uncovered (111) face of iridium, surface Ir atom (bonded to 9 Ir, and to C of the adsorbate; 0.2 Å above the adsorbate-free surface's top heavy atom; one of 2 alike) beside intact adsorbed aniline, surface concentration Γ = 0.98 nm⁻² by r2SCAN+rVV10 -> shortest Ir–Ir bond 2.70 Å, upper end of the Ir–Ir bond-length range 2.80 Å, substrate–adsorbate bond distance d(Ir–C) 2.19 Å